DFT results

Calculations on a neutral copper vacancy defect (9-fold site) in TiCu<sub>2</sub>Al<sub>3</sub> (space group Pm) (24 atoms/cell) with DFT-LDA yield a DOS near E<sub>F</sub> (about ±0.4 eV) of 0.473 states/eV per atom. Calculations on W2N (space group P63/mmc) with HISS yield a DOS near E<sub>F</sub> (about ±0.4 eV) of 0.381 states/eV per atom. Calculations on a bismuth-on-calcium substitution in CaY<sub>2</sub>HfAs<sub>4</sub> (space group P2/m) (1 out of 4) with r²SCAN+SOC yield a DOS near E<sub>F</sub> (about ±0.4 eV) of 0.130 states/eV per atom. Calculations on Ta substituting for Sn in Cu3Sn (space group P63/mmc) (1 in 6) with DFT-LDA yield a DOS near E<sub>F</sub> (about ±0.4 eV) of 0.323 states/eV per atom. With r²SCAN+SOC, we obtain for a gallium-on-aluminum substitution (site 1 of 2) in D022 vanadium trialuminide (space group I4/mmm) (1 out of 27) a DOS near E<sub>F</sub> (about ±0.4 eV) of 0.246 states/eV per atom. Calculations on a chromium-on-copper substitution in güggenite (MgCu<sub>2</sub>O<sub>3</sub>) (1 out of 16) with r²SCAN+rVV10 (remark: doubtful) yield a DOS near E<sub>F</sub> (about ±0.4 eV) of 0.258 states/eV per atom and a net spin magnetisation per cell of 0.074 μB. Calculations on a palladium-on-manganese substitution in AlB2-type manganese diboride (1 out of 8) with DFT (PBEsol) (remark: not the ground state) yield a DOS near E<sub>F</sub> (about ±0.4 eV) of 0.403 states/eV per atom, a degree of spin polarisation around E<sub>F</sub> of -6.72 %, a net spin magnetisation per cell of 11.72 μB and a largest single-site spin moment (m<sub>max</sub>) of 1.754 μB. Calculations on a neutral Ga-on-Mg antisite (site 4 of 5) in Mg14GaSn (space group P4/mmm) (32-atom cell) with LAK yield a DOS near E<sub>F</sub> (about ±0.4 eV) of 0.384 states/eV per atom. With r²SCAN+SOC, we obtain for a neutral Pd-on-Pt antisite in PtPd4Cu3 (space group Pmma) (32-atom cell) a DOS near E<sub>F</sub> (about ±0.4 eV) of 0.848 states/eV per atom. With DFT (PBEsol), we obtain for Ta8HfVB12 (space group C2/m) a DOS near E<sub>F</sub> (about ±0.4 eV) of 0.257 states/eV per atom and a Ta<sub>4</sub>VB<sub>6</sub>–Ta<sub>4</sub>HfB<sub>6</sub> mixing energy (Cmmm endmembers as reference) of 7.218 meV per atom. With rev-vdW-DF2, we obtain for Y<sub>2</sub>CuO<sub>4</sub> (space group Cmce) a DOS near E<sub>F</sub> (about ±0.4 eV) of 0.139 states/eV per atom. Calculations on a cobalt-on-copper substitution in La<sub>5</sub>CuBi<sub>3</sub> (space group P6<sub>3</sub>/mcm) (1 out of 4) with DFT (PBEsol) (remark: doubtful) yield a DOS near E<sub>F</sub> (about ±0.4 eV) of 1.010 states/eV per atom and a net spin magnetisation per cell of 0.561 μB. Calculations on a lithium-on-copper substitution (5-fold site) in Sr<sub>2</sub>Cu<sub>3</sub>InSn<sub>4</sub> (space group P-4m2) (1 out of 12) with HSE06 hybrid DFT yield a DOS near E<sub>F</sub> (about ±0.4 eV) of 0.274 states/eV per atom. With OFR2, we obtain for a neutral nickel vacancy defect in PtNiAl<sub>2</sub> (space group I-4m2) (36 atoms/cell) a DOS near E<sub>F</sub> (about ±0.4 eV) of 0.274 states/eV per atom. Calculations on a neutral gold antisite on the scandium site (site 3 of 3) in Sc<sub>5</sub>Co<sub>2</sub>Au (space group Fmmm) (32 atoms/cell) with DFT-LDA yield a DOS near E<sub>F</sub> (about ±0.4 eV) of 0.971 states/eV per atom. Calculations on a cadmium-on-indium substitution in MgInVO<sub>4</sub> (space group Imma) (1 out of 4) with r2SCAN meta-GGA yield a DOS near E<sub>F</sub> (about ±0.4 eV) of 0.184 states/eV per atom, a degree of spin polarisation around E<sub>F</sub> of 100 %, a net spin magnetisation per cell of 6.998 μB and a largest single-site spin moment (m<sub>max</sub>) of 1.648 μB.